DFT results

At the PBEsol level, Cu3 La1 Pt2 (P6/mmm, no. 191) (-0.8% uniaxial strain along [1-100]) shows a density of states within about 0.2 eV of the Fermi level of 0.271 states/eV per atom, an energy relative to the unstrained cell of 0.521 meV/atom and a uniaxial stress, positive in tension of -1.208 GPa. According to PBEsol, C2 Ti1 W1 (Pmm2, no. 25) has a density of states within about 0.2 eV of the Fermi level of 0.850 states/eV per atom, a mean Fermi velocity of 2.662 10⁵ m/s, a shear modulus (Hill average) of 138.2 GPa, a Young's modulus (Hill average) of 358.4 GPa, a Poisson's ratio (Hill average) of 0.296 and a longitudinal speed of sound in a polycrystal of 6.850 km/s. At the LDA level, ordered Hf0.5Ti0.5B (Pmn2_1, no. 31) shows a density of states within about 0.2 eV of the Fermi level of 0.534 states/eV per atom. At the PBEsol level, Ge3 Si2 Sn1 (P3m1, no. 156) (+0.8% uniaxial strain along [1-100]) shows a density of states within about 0.2 eV of the Fermi level of 0.049 states/eV per atom, an energy relative to the unstrained cell of 0.469 meV/atom and a uniaxial stress, positive in tension of 0.860 GPa. According to PBEsol, Au1 Sb2 (Fm-3m, no. 225) (remark: doubtful) has a density of states within about 0.2 eV of the Fermi level of 0.319 states/eV per atom and a mean Fermi velocity of 11.26 10⁵ m/s. At the LDA level, ordered W0.375Mo0.625 (Cmm2, no. 35) (+2.4% uniaxial strain along [100]) shows a density of states within about 0.2 eV of the Fermi level of 0.631 states/eV per atom. According to PBE, shandite-type Ni3Pb2Se2 (R-3m) (+0.75% biaxial strain in the (10-10) plane) has a density of states within about 0.2 eV of the Fermi level of 0.550 states/eV per atom, an energy relative to the unstrained cell of 0.542 meV/atom and a mean in-plane stress, positive in tension of 0.556 GPa. According to PBEsol, Hf3Ru3BiAsP (P-6) has a density of states within about 0.2 eV of the Fermi level of 0.452 states/eV per atom. According to WC, Ba1 S4 Sc2 Zr1 (C2/m, no. 12) (+0.75% biaxial strain in the (001) plane) has a density of states within about 0.2 eV of the Fermi level of 0.419 states/eV per atom. At the PBE+D3(BJ) level, WTaS2Se2 (P-6m2) (+2.25% shear strain between [11-20] and [0001]) shows a density of states within about 0.2 eV of the Fermi level of 0.450 states/eV per atom, an energy relative to the unstrained cell of 0.499 meV/atom and a shear stress of 0.351 GPa. According to r²SCAN+rVV10, MAX-phase Mo2GaC (-1.2% biaxial strain in the (0001) plane) has a density of states within about 0.2 eV of the Fermi level of 0.527 states/eV per atom. At the PBE level, Mo (Fm-3m) (remark: doubtful) shows a density of states within about 0.2 eV of the Fermi level of 1.290 states/eV per atom. According to PBE, Mo1 N4 Ta1 W2 (P-3m1, no. 164) has a density of states within about 0.2 eV of the Fermi level of 0.427 states/eV per atom. At the PBEsol level, Fe6PtNi (P4/mmm) shows a density of states within about 0.2 eV of the Fermi level of 0.990 states/eV per atom, a spin polarisation near the Fermi level of -55.31 % and a largest spin moment on one atom of 2.688 μB. At the PBE level, B2 Co3 Sc1 (P6/mmm, no. 191) (+1.5% biaxial strain in the (11-20) plane, other dimensions held) shows a density of states within about 0.2 eV of the Fermi level of 0.592 states/eV per atom, an energy relative to the unstrained cell of 7.436 meV/atom and a mean in-plane stress, positive in tension of 7.462 GPa. At the PBE+D3(BJ) level, In1 Nb1 S2 Se2 (Pm, no. 6) (+0.75% uniaxial strain along [001]) shows a density of states within about 0.2 eV of the Fermi level of 0.249 states/eV per atom, an energy relative to the unstrained cell of 0.210 meV/atom and a uniaxial stress, positive in tension of 0.435 GPa. According to rev-vdW-DF2, Re1 S4 Zr1 (P-6m2, no. 187) has a density of states within about 0.2 eV of the Fermi level of 0.565 states/eV per atom. According to LDA, TaSi (P63/mmc) (at 3 GPa) has a density of states within about 0.2 eV of the Fermi level of 0.802 states/eV per atom. According to optB88-vdW, Mo2 W1 (P-3m1, no. 164) (+1% biaxial strain in the (0001) plane) has a density of states within about 0.2 eV of the Fermi level of 0.601 states/eV per atom, a mean Fermi velocity of 7.220 10⁵ m/s, an energy relative to the unstrained cell of 4.059 meV/atom and a mean in-plane stress, positive in tension of 4.074 GPa. According to PBEsol, Au1 Ge1 Li2 (F-43m, no. 216) (at 1.5 GPa) has a density of states within about 0.2 eV of the Fermi level of 0.249 states/eV per atom and a mean Fermi velocity of 9.971 10⁵ m/s. At the r2SCAN level, C5 Mo1 Si4 (P3m1, no. 156) (+3% uniaxial strain along [0001]) shows a density of states within about 0.2 eV of the Fermi level of 0.181 states/eV per atom. At the revPBE level, C1 Ge1 Sn2 (R3m, no. 160) (+2.25% biaxial strain in the (0001) plane, other dimensions held) shows a density of states within about 0.2 eV of the Fermi level of 0.170 states/eV per atom. At the revPBE level, Hf1 N1 (P6_3/mmc, no. 194) (+3.6% uniaxial strain along [0001], other dimensions held) shows a density of states within about 0.2 eV of the Fermi level of 0.310 states/eV per atom, an energy relative to the unstrained cell of 23.46 meV/atom and a uniaxial stress, positive in tension of 17.01 GPa. According to PBE, Hg2SbBr (P3m1) has a density of states within about 0.2 eV of the Fermi level of 0.345 states/eV per atom and a mean Fermi velocity of 6.704 10⁵ m/s.